{"formula": "monoclinic SiGe", "sg": "Cm, no. 8", "xc": "PET-OMat-S (machine-learned potential)", "Voigt–Reuss–Hill shear modulus [GPa]": 52.75, "aggregate Young's modulus Y (VRH) [GPa]": 127.3}
{"formula": "tetragonal SnMgSe2", "sg": "P4mm, no. 99", "xc": "rev-vdW-DF2", "mean atomic volume [A^3/atom]": 27.3}
{"formula": "Sn5S4Se", "sg": "I4/mmm", "xc": "DFT (PBE)", "mean atomic volume [A^3/atom]": 26.0}
{"formula": "1T-HfSe2", "sg": "P-3m1", "xc": "PBE+D3(BJ)", "elastic modulus C33 [GPa]": 45.65, "elastic modulus C44 [GPa]": 14.15}
{"formula": "rhombohedral Li2Co3SbO8", "sg": "R-3m, no. 166", "xc": "DFT (PBEsol)", "ρ [g/cm3]": 5.378, "mean nearest-neighbor separation [Å]": 1.922, "a [Å]": 5.714, "cell length c [Å]": 14.43, "⟨d_NN⟩ (Sb site, 6-fold coordination) [Å]": 2.017}
{"formula": "rhombohedral In2PSb", "sg": "R3m, no. 160", "xc": "PET-OMat-S (machine-learned potential)", "lowest zone-centre optic mode frequency (negative when imaginary) [cm-1]": 37.70}
{"formula": "cubic Mn3Al", "sg": "Fm-3m, no. 225", "xc": "PET-OMat-S (machine-learned potential)", "remark": "not the ground state", "bulk elastic modulus [GPa]": 129}
{"formula": "rhombohedral Zr3Ge3N8", "sg": "R3, no. 146", "xc": "DFT (PBEsol)", "mean atomic volume [A^3/atom]": 12.5}
{"formula": "cubic WO3", "xc": "DFT-LDA", "calculated minimum direct band gap [eV]": 1.595, "experimental value": "WO3 (P21/c): smallest direct gap 3.5 eV (direct optical gap, photoelectrochemical)"}
{"formula": "Al3PAs2", "sg": "I-4m2", "case": "+2.25% uniaxial strain along [100], other dimensions held", "xc": "PBE+D3(BJ)", "calculated minimum direct band gap [eV]": 1.769}
{"formula": "SrRuO3", "sg": "Pnma", "case": "+3% shear strain between [010] and [001]", "xc": "DFT (PBEsol)", "average DOS within approximately ±0.4 eV of the Fermi level [states/eV per atom]": 0.496, "spin polarization near the Fermi level [%]": -26.50, "maximum local spin moment [μB]": 1.022, "strain-induced change in total energy [meV per atom]": 2.370, "tangential stress [GPa]": 2.110, "experimental value": "unstrained SrRuO3 (perovskite, Pnma): ordered moment 1.4 μB (for Ru, neutron diffraction)"}
{"formula": "monoclinic AuCuIn2Sn6", "sg": "C2, no. 5", "xc": "DFT (PBE)", "remark": "doubtful", "average DOS within approximately ±0.2 eV of the Fermi level [states/eV per atom]": 0.418}
{"formula": "monoclinic TiRu3O8", "sg": "C2/m, no. 12", "case": "-2% uniaxial deformation along [001]", "xc": "MACE-MPA-0 (machine-learned potential)", "mean atomic volume [A^3/atom]": 10.9}
{"formula": "trigonal LaLuO3", "sg": "P3m1, no. 156", "xc": "DFT (PBE)", "remark": "without LO-TO splitting", "maximum zone-center phonon frequency (no LO-TO splitting) [cm-1]": 513}
{"formula": "monoclinic Re2Mo2S3Te5", "sg": "Pm, no. 6", "xc": "r2SCAN+D3(BJ)", "ρ [g/cm3]": 7.857, "mean nearest-neighbor separation [Å]": 2.518, "a [Å]": 5.964, "cell length b [Å]": 3.308, "cell length c [Å]": 13.91, "cell angle beta (conventional cell) [°]": 91.00}
{"formula": "trigonal CdMgSSe", "sg": "P3m1, no. 156", "case": "(11-20) plane strained biaxially by +1.5%", "xc": "DFT (PBE)", "calculated minimum direct band gap [eV]": 1.165}